Computed values

crystal, symmetry, case, theory, remark, result
niobium(III) nitride, "P-6m2, No. 187", "manganese diffusion via vacancies, on the Nb sublattice, in a pair with one Nb vacancy", PBEsol on r²SCAN geometries, not checked against measurements; activation energies built on it missed their lab check, "Em in the (001) plane 2.68 eV; upper limit on the migration energy for diffusion in all three dimensions 3.29 eV; maximum saddle-point energy of the dopant-moving jumps, with the lowest dopant–vacancy pair as zero 1.65 eV"
amorphous In-Ga-Zn oxide (In:Ga:Zn = 1:1:4), -, "O atom (bonded to 1 Ga and 2 Zn; 3.65 Å from the defect) at an O vacancy holding two H (charge +2; as one H on metal and a hydroxyl; the missing O was bonded to 1 In, 1 Ga and 2 Zn; nearest metals Ga at 1.9 Å, Zn at 2.0 Å, In at 2.6 Å, Ga at 3.3 Å and Zn at 3.5 Å)", HSE06 on r²SCAN geometries, such values missed their lab check; a learned potential made the glass; the structure isn't a minimum in HSE06, ¹⁷O NMR quadrupolar coupling parameter C_Q 4.77 MHz
low quartz (silicon(IV) oxide), -, "pair made of a gallium dopant on a silicon site and a sulfur dopant on an oxygen site, minimum-energy configuration at every charge state", HSE06 hybrid DFT, the supercell may bias an open shell's anisotropy; not checked against measurements, "slope of the defect formation energy versus biaxial strain in the (001) plane (tensile positive) for charge state 0 -94 meV/%; strain sensitivity of the defect formation energy under [100] uniaxial tensile stress, signed minimum over orientations (q = 0) -78 meV/%; rate of change of the formation energy with uniaxial-stress tensile strain along [100], q = 0, highest value over orientations -12 meV/%"
a-TiSi2O6, -, "reaction Ti-O + NH3 → Ti-NH2 + H-O of one molecule with one Ti-O bond, scission of one typical 1.79 Å bond, first shell of attacked Ti: 4 O, of departing O: 1 Si + 1 Ti, O-centered angle involving this bond 129°", r²SCAN+rVV10, a learned potential made the glass, calculated gamma-point energy gap of the simulation cell before exposure to the molecule 3.72 eV; calculated Γ–Γ gap of the periodic cell at the reactant-complex geometry 3.77 eV
carbon, "Fd-3m, No. 227", "pair made of a substitutional aluminum atom and a native carbon interstitial, charge -2, spin 1/2, about Cs symmetry, nucleus: C with 4 C at 1.44 to 1.58 Å, 2.22 Å from the atom with the most spin, mean of 2 alike", DD-PBE0 on HSE06 geometries, -, carbon-13 contact hyperfine coupling 68.4 MHz; ¹³C anisotropic hyperfine parameter b (A∥ = a + 2b) 5.27 MHz; integrated spin magnetization in the atom's Voronoi volume 0.040 electrons
moly disulfide, -, "Mo primary knock-on atom (PKA), 2H polytype (6 S neighbours), 150-atom box at 0 K on the r2SCAN+rVV10 lattice, knock-on velocity parallel to [0.69 0.31 -1 -0.51], 31° from head-on at a bonded neighbour, clearing the S atom 2.1 Å ahead by 1.2 Å, single 22.6 eV knock-on run", r²SCAN molecular dynamics, -, ΔE_pot at 6.38 fs (relative to the pristine crystal) 2.36 eV; ΔE_pot at 9.98 fs (relative to the pristine crystal) 5.15 eV; ΔE_pot at 13.95 fs (relative to the pristine crystal) 7.62 eV; ΔE_pot at 20.81 fs (relative to the pristine crystal) 7.75 eV; ΔE_pot at 30.35 fs (relative to the pristine crystal) 8.50 eV; ΔE_pot at 46.3 fs (relative to the pristine crystal) 13.02 eV
pre-reaction complex of the gas-phase insertion HfI4 + SiF2 → Hf(SiF2I)I3, -, multiplicity: singlet, ωB97M-V//ωB97X-D3(BJ), not checked against measurements, relative enthalpy at 298 K (vs. separated reactants) -32.2 kJ/mol
hafnon (hafnium(IV) silicate), -, "iron dopant on a hafnium site, minimum-energy configuration at every charge state", HSE06 hybrid DFT, the spin is unsure; the supercell may bias an open shell's anisotropy; not checked against measurements, lowest eigenvalue of the elastic dipole tensor in charge state 0 (positive for lattice expansion) -5.4 eV; middle principal value of the elastic dipole tensor Pij at q = 0 (positive = expands the crystal) -3.2 eV; maximum eigenvalue of the elastic dipole tensor Pij for q = 0 (positive = expansive) 1.4 eV
"(0001)-oriented wurtzite-phase ZnO, surface-hydroxylated to 5.6 bridging OH groups/nm²", -, "surface O atom (bonded to 2 H and Zn; donating an H bond to O; 0.7 Å above the adsorbate-free surface's top heavy atom) beside reacted SiH3(NiPr2) (split into C6H16NSi (on O) and H (on Zn)), at a coverage of 0.92/nm²", r²SCAN+rVV10, the slab has an unscreened polarization field; other products may be lower, shortest O-H bond distance 0.98 angstrom; max. O-H bond distance 1.01 angstrom; interatomic distance between bonded O and Zn atoms 2.09 angstrom; hydrogen-bond distance from the donated H to the O acceptor 1.63 angstrom
cadmium(II) telluride, -, "lead dopant on a cadmium site, M_tot = 0 μ_B at q = +2, M_tot = 1 μ_B at q = +1", HSE06 hybrid DFT, such values missed their lab check, "structural relaxation energy of the q = +2 state from the atomic positions of the q = +1 state 0.24 eV; Huang–Rhys factor for lattice relaxation after the charge-state change +1 → +2, evaluated in charge state +2 18; effective phonon energy ħΩ in charge state +2, along the +2/+1 configuration coordinate 12 meV; structural relaxation energy of the q = +1 state from the atomic positions of the q = +2 state 0.29 eV; Huang–Rhys factor for lattice relaxation after the charge-state change +2 → +1, evaluated in charge state +1 22; effective phonon energy ħΩ in charge state +1, along the +2/+1 configuration coordinate 13 meV"
reaction SiH3N(CH3)2* → SiH2N(CH3)2* + H* on Ru/Si-terminated CsCl-type RuSi(110) with 3.1 PF3 per nm² preadsorbed, -, supercell area of 0.97 nm², harmonic transition-state theory on r²SCAN+rVV10//rev-vdW-DF2, "the same calculation in rev-vdW-DF2 missed its lab check on clean surfaces' barriers; may be too fast, as any rise to the separated fragments isn't counted", "log₁₀ of the forward rate constant kf (s⁻¹) at 200 °C 11.0; log₁₀ of the forward rate constant kf (s⁻¹) at 300 °C 11.5; log₁₀ of the forward rate constant kf (s⁻¹) at 400 °C 11.8; log10 γ (reaction probability per gas-phase collision with the surface, no blocking by the layer, 300 °C) 0.0"
the reaction Ta((CH3)3CN)(HN(CH3)2)N* → Ta((CH3)3CN)N* + HN(CH3)2* on N-terminated ε-TaN(10-11), -, -, optB88-vdW//rev-vdW-DF2, "the same calculation in rev-vdW-DF2 missed its lab check; the barrier may be far too high, as the path may not begin at the reactant's lowest pose; the saddle is mainly another motion than the bond's breaking", "intrinsic activation energy of the surface step, from the adsorbed reactant 1.32 eV"
amorphous In-Ga-Zn oxide (In:Ga:Zn = 3:1:2), -, "O atom (bonded to 1 In, 1 Ga and 2 Zn; 2.97 Å from the defect) at interstitial H (charge +1; as a hydroxyl; nearest metals Zn at 2.3 Å, Zn at 2.5 Å, Zn at 2.8 Å, Ga at 3.1 Å and Zn at 3.1 Å)", r2SCAN meta-GGA, "such values missed their lab check; a learned potential made the glass; the sign means little, as η is near 1", ¹⁷O NMR quadrupolar coupling parameter C_Q 3.06 MHz; electric field gradient asymmetry parameter 0.92
an O vacancy near the interface of amorphous La2O3 on amorphous HfO2, -, "0.5 Å into the amorphous La2O3 from interface 1, at a site bonded to 1 Hf + 3 La", r2SCAN meta-GGA, one site in one model; a lower structure may be missing; the same calculation in HSE06 missed its lab check, U_eff (q = +1) 0.41 eV
Sb in place of one Ti atom 4.2 Å below the TiN(100) surface, -, -, rev-vdW-DF2, -, Sb height above the topmost atoms of the clean surface -4.25 angstrom; Sb displacement from the ideal lattice site 0.00 angstrom; r(Sb–nearest N) 2.15 angstrom; QTAIM charge of Sb 1.92 e; maximum host-atom displacement 0.14 angstrom
amorphous 2:1:3 indium-gallium-zinc oxide, -, "O atom (bonded to 2 In and 2 Zn; 3.17 Å from the defect) at an O vacancy holding two H (charge 0; as two H on metals; the missing O was bonded to 3 In and 1 Zn; nearest metals In at 2.0 Å, In at 2.1 Å, Zn at 2.5 Å, In at 2.6 Å and Zn at 3.2 Å)", r2SCAN meta-GGA, not checked against measurements; a learned potential made the glass; with the core hole its sign may differ, "O 1s binding energy shift in the initial-state approximation, relative to the O mean in the pristine film 0.04 eV; O 1s BE shift (initial state only, same atom, defective minus pristine) 0.04 eV"